Calculated properties

* bare TiN(100), reaction [C8H18O3P]* + Mo(CO)6 → [C8H18O3P]Mo(CO)5* + CO at a full inhibitor layer of octylphosphonic acid (bound by OctPO3H2 → PC8H18O3* + ½ H2; 5.0 per nm²), 1.78 nm² cell: rev-vdW-DF2//r2SCAN+rVV10 (remark: not checked against measurements; from a constrained structure, not a true saddle; its electronic state is in doubt) activation barrier relative to the adsorbed state 4.13 eV
* W(110), with half a layer of O in threefold hollows (2×1), reaction HfCl4 → HfCl3* + Cl* at a full inhibitor layer of (dimethylamino)trimethylsilane (bound by SiMe3(NMe2) → SiC3H9* + C2H6N*; 1.2 per nm²), less one molecule per cell,, 1.70 nm² cell: r2SCAN+rVV10 (remark: not checked against measurements) ETS − E(separated reactants) -2.16 eV, activation barrier relative to the adsorbed state 0.10 eV, ΔE_rxn (separated reactants → adsorbed products) -2.27 eV
* clean Ru(0001), RuO4 adsorbed on a full inhibitor layer of (dimethylamino)dimethyl(octyl)silane (bound by SiMe2(nOct)(NMe2) → SiC12H28N* + ½ H2; 1.9 per nm²), in-plane cell area 1.57 nm²: transition-state theory on r2SCAN+rVV10 (remark: not checked against measurements; the adsorbed precursor is ionized, so this holds only at about one per cell; the inhibitors move aside, over an unknown barrier; with estimated vibrations) Arrhenius activation energy Ea,des for desorption of the intact molecule, T = 250 °C 1.07 eV, log10 of the frequency factor for molecular desorption in s⁻¹ at 250 °C 15.4, decadic logarithm of the molecular desorption rate constant in s⁻¹ at 150 °C 2.6, decadic logarithm of the molecular desorption rate constant in s⁻¹ at 250 °C 5.1, decadic logarithm of the molecular desorption rate constant in s⁻¹ at 350 °C 6.7
* amorphous SiO2 surface with an OH density of 4.1 nm⁻², reaction O-H* + Ru(EtCp)2 → O-Ru(EtCp)* + EtCpH (Ru(EtCp)2 = bis(ethylcyclopentadienyl)ruthenium) at a full inhibitor layer of trimethoxy(phenyl)silane (bound by SiPh(OMe)3 + H* → SiC8H11O2* + CH4O; 2.1 per nm²), less one molecule per cell,, lateral cell area 1.45 nm², under 10 Pa of gas: transition-state theory on HSE06-D3(BJ)//r2SCAN+rVV10 (remark: not checked against measurements; one patch of a glass that a learned potential made; the reference layer relaxed to a lower form; the slab has a lower form; with estimated vibrations) base-10 logarithm of the product desorption rate constant in s⁻¹ at 250 °C 3.7
* hydroxylated (-111) surface of monoclinic HfO2 with terminal and bridging OH coverages of 2.3 and 2.3 nm⁻², respectively, inhibitor layer of aniline (bound by aniline + OH* → C6H6N* + H2O), in-plane cell area 1.31 nm²: HSE06-D3(BJ)//r2SCAN+rVV10 (remark: r2SCAN+rVV10 missed its lab check on layers' densities and losses; the full layer is unfavourable at 200 °C and 100 Pa) saturated surface coverage, with filling stopped when sites run out or the energy gain per further molecule is more than 0.5 eV below that of the first 4.6 molecules per nm²
* fully OH-covered 4H-SiC(0001) with one OH on each top Si site, tricarbonyl(2,3-dimethylbutadiene)ruthenium adsorbed, in-plane cell area 0.98 nm²: transition-state theory on optB88-vdW//r2SCAN+rVV10 (remark: not checked against measurements; on the hexagonally stacked one of this polytype's two terraces) decadic logarithm of the molecular desorption rate constant in s⁻¹ at 150 °C 10.4, decadic logarithm of the molecular desorption rate constant in s⁻¹ at 250 °C 11.8, decadic logarithm of the molecular desorption rate constant in s⁻¹ at 350 °C 12.8
* bare Cu(111), reaction HfCl4 → HfCl3* + Cl* at a full inhibitor layer of 1,2-ethanedithiol (bound by ethanedithiol → C2H5S2* + ½ H2; 6.1 per nm²), less one molecule per cell,, 1.48 nm² cell: r2SCAN+rVV10 (remark: not checked against measurements; a surface atom is drawn up, over an unknown barrier; the reference layer relaxed to a lower form) ΔE_rxn (separated reactants → adsorbed products) 0.71 eV
* amorphous InGaZnO4 with 6.9 OH per nm², reaction MoF6 → MoF5* + F* (with one of the surface's O pulled off it and onto the Mo), 1.16 nm² cell: r2SCAN+rVV10 (remark: this method missed its lab check on barriers; a lower, reacted state exists; an approximate top, which may be no true saddle; includes a rearrangement of the surface; one patch of a glass that a learned potential made; other bonds change too; the saddle covers only part of the step; the saddle may be that of another motion; the slab has a lower form) activation barrier relative to the adsorbed state 0.18 eV
* Cl/Si0.5Ge0.5(100)-(2×1) (two Cl per dimer, one on each atom), SiH3Cl adsorbed, in-plane cell area 1.22 nm²: HSE06-D3(BJ)//r2SCAN+rVV10 (remark: not checked against measurements; one random arrangement of the alloy) molecular adsorption energy, E(surface + molecule) − E(surface) − E(molecule) -0.26 eV